Simulation summary

When Zn<sub>5</sub>S<sub>3</sub>Se<sub>2</sub> [R3m] is calculated with r²SCAN+D3(BJ)-ATM, the direction-averaged hole mass m<sub>h</sub> (harmonic mean) is 0.388 mₑ. We ran optB88-vdW on Hf<sub>3</sub>ZrO<sub>8</sub> [P-4m2] (-2% isotropic strain within the (001) plane) and found that its calculated lowest direct band-gap energy E<sub>dir</sub> is 4.487 eV.